Computed values

When an atomically thin sheet of tetragonal AuBr in P4_2/ncm, #138 (3 ML) is calculated with rev-vdW-DF2, the CBM effective mass is 0.64 m_e.
When an atomically thin sheet of monoclinic AlSe in C2/m, #12 (1L nanosheet) is calculated with DFT (LDA), the CBM effective mass is 0.32 m_e.
We ran DFT (LDA) on monoclinic Mg5CdSe4S2 in Cm, #8 and found that its CBM effective mass is 0.19 m_e.
When an atomically thin sheet of Cr2I2ClBr3 is calculated with DFT (LDA) (remark: doubtful), the CBM effective mass is 2.31 m_e.